a polycrystalline CsCl-type IrAl interconnect line with a 1 nm nonconducting liner, trench twice as deep as wide, 295 K, diffuse walls, grain length a third of the conductor's width / LAK + a Boltzmann-Landauer line model (remark: not checked against measurements; some of the line model's inputs missed their lab checks; the grain boundaries' resistance may not be converged) / line resistance per unit length at 12 nm trench width: 14400 Ω/μm